Task: estimate the r2SCAN+rVV10 result for O3-VLiO2.
Answer: theoretical minimum direct energy gap 0.66 eV

Q: What does HSE06 give for NiLi2S2 (P-3m1)?
A: The theoretical minimum direct energy gap is 3.15 eV.

Q: What does HSE06 give for bismuth oxyselenide (I4/mmm)?
A: The theoretical minimum direct energy gap is 2.20 eV.

Q: What does HSE06 give for RaS2O7 (C2/c)?
A: The theoretical minimum direct energy gap is 6.85 eV.